Calculated properties

[r²SCAN-D4//ωB97X-D3(BJ)] dissociative attachment process e + WO2Br2 → Br⁻ + WO2Br in the gas phase (remark: not checked against measurements): E_th (thermochemical, 0 K) = 0.78 eV
[transition-state theory on optB88-vdW//r²SCAN+rVV10 (no better than guessing on published processes)] bare TiN(100) versus amorphous SiO2 with 4.1 OH per nm², initial uptake of dicarbonyl(cyclopentadienyl)cobalt with no inhibitor, precursor at 10 Pa (remark: r2SCAN+rVV10 missed its lab check on sticking probabilities; first steps on ideal surfaces, not a film's selectivity; one patch of a glass that a learned potential made; the limits are for a further step that takes 1 s or no time; the slab has a lower form; this approach missed its lab check on selectivity; uptake on SiO2 may be too low; uptake on TiN(100) may be too high): lower limit of log10(uptake rate on TiN(100) / uptake rate on SiO2) at 350 °C = 2.1, upper bound on log10(r_TiN(100)/r_SiO2) at 350 °C = 11.0
[transition-state theory on PBE0-D3(BJ)] the gas-phase reaction RhF3 + H2 → RhHF2 + HF (remark: not checked against measurements; oxidative addition wasn't searched): log10 of the reaction frequency per molecule (s⁻¹) in 100 Pa of co-reactant at 200 °C = 1.9, log10 of the reaction frequency per molecule (s⁻¹) in 100 Pa of co-reactant at 300 °C = 2.2, log10 of the reaction frequency per molecule (s⁻¹) in 100 Pa of co-reactant at 400 °C = 2.5
[ωB97M-V//ωB97X-D3(BJ)] gaseous MoCl4, name: molybdenum tetrachloride: ground-state multiplicity = 3
[HSE06 on r²SCAN geometries] InGaZnO4 (amorphous, quench rate = 270 K/ps), H atom (of a hydroxyl; nearest O at 0.973 and 1.98 Å; its O has Ga at 1.91 Å (which has 4 O), In at 2.24 Å (5 O), Zn at 2.33 Å (5 O)) at interstitial H (charge -1; as a hydroxyl; nearest metals Ga at 2.5 Å, Zn at 2.6 Å, Ga at 2.6 Å, In at 2.8 Å and Ga at 3.0 Å) (remark: such values missed their lab check, which had only other elements; a learned potential made the glass; metals trap two of the electrons, and in HSE06 such forms are almost never as stable as charge +1; includes a lasting rearrangement of the glass): nuclear quadrupole coupling constant C_Q of ²H = 0.268 MHz, asymmetry parameter η of the electric field gradient tensor = 0.04
[rev-vdW-DF2] the reaction WCl6(g) + 7 SiHCl3(g) → WSi2(s) + 5 SiCl4(g) + 7 HCl(g) (remark: this method missed its lab check, putting depositions too far uphill): ΔE_el for the reaction = 1.07 eV, ΔG_rxn (200 °C, each gas at 1 bar) = -1.16 eV, ΔG_rxn (300 °C, each gas at 1 bar) = -1.59 eV, ΔG_rxn (400 °C, each gas at 1 bar) = -2.03 eV
[rev-vdW-DF2 on r²SCAN+rVV10 geometries] Si2N2O with an amorphous structure, reaction Si-N + H2O → Si-OH + H-N of one molecule with one Si-N bond, single representative site, d(Si–N) = 1.75 Å, attacked Si coordination: 1 O + 3 N, leaving N coordination: 3 Si, ∠Si–N–Si = 87° and 134° to the breaking bond (remark: the same calculation in r2SCAN+rVV10 missed its lab check on reaction energies; a learned potential made the glass; other bonds change too; the attacked bond doesn't fully break): reaction energy relative to the gas-phase molecule and the pristine glass (negative = exothermic) = 0.60 eV
[r²SCAN+rVV10//rev-vdW-DF2] MoF6 adsorbed on Mo(110) precovered with 3.6 C2H5 per nm², 1.12 nm² cell (remark: the same calculation in rev-vdW-DF2 missed its lab check on clean surfaces; the layer rearranges into a higher form than its reference, and a lower one may exist; it binds differently on the clean surface): change in adsorbate binding energy from the clean surface (positive = weakened, negative = strengthened) = -0.43 eV
[LDA on r²SCAN+rVV10 geometries] unsupported MgO(110) film (NaCl structure, Fm-3m, 10 cation layers), 5 adsorbed H2O per face in a 2×2 cell (50 Å²) (remark: not checked against measurements; some molecules are loosely bound and turn easily; sensitive to the arrangement of H): absolute value of the vacuum-level discontinuity across the film = 0.00 eV
[ωB97M-V//ωB97X-D3(BJ)] gaseous SiO2, name: silicon dioxide (remark: not checked against measurements): electron affinity at the fixed neutral geometry = 1.49 eV, AEA = 2.01 eV, vertical detachment energy (VDE) of the anion = 2.81 eV
[DFT (LDA)] Pca2₁ Hf0.5Zr0.5O2 with 6.25% Gd on cation sites, compensated by vacancies on 1.56% of O sites, film orientation (111), +2% biaxial strain, single quasi-random Hf15Zr15Gd2O63 supercell, lowest unconstrained path located for switching 32 formula units (remark: not checked against measurements): ferroelectric switching barrier = 15.4 meV per formula unit
[harmonic transition-state theory on rev-vdW-DF2] CH3CH2CH3* → CH3CH2CH2* + H* on the Al-terminated Al3Ta(110) surface (remark: this method missed its lab check on barriers): lg(k_fwd/s⁻¹) at 200 °C = -4.0, lg(k_fwd/s⁻¹) at 300 °C = -1.3, lg(k_fwd/s⁻¹) at 400 °C = 0.6, log10 of the reverse rate coefficient in s⁻¹ per surface site at 300 °C, for unit coverages of the reacting species = 3.7, base-10 logarithm of the reactive sticking coefficient at 300 °C = -13.9
[rev-vdW-DF2] SiClI3/t-MoSi2(112) (Si-terminated) (remark: an adsorbate has partly split): d_min(I–Si), adsorbate I to surface Si = 2.58 Å, chlorine–silicon bond length in the adsorbate = 2.13 Å, length of the longest Si-I bond within the adsorbed species = 3.12 Å
[rev-vdW-DF2] Al(C2H5)F/CoAl(110) with mixed Al/Co termination: aluminum–fluorine bond length in the adsorbate = 1.82 Å
[optB88-vdW//rev-vdW-DF2] cyclo[CH2CH2CH2CH2CH2] adsorbed on Co(0001) (remark: the same calculation in rev-vdW-DF2 missed its lab check): binding energy to the surface (negative if bound) = -0.60 eV, ΔE_form (ref. CH4(g) and H2(g)) = 2.87 eV
[RPBE on r²SCAN geometries] Ta (tantalum) [P42/mnm], interstitial Co (Co_i) diffusion (remark: not checked against measurements): highest saddle-point energy along the Co diffusion path relative to bulk Co = 2.34 eV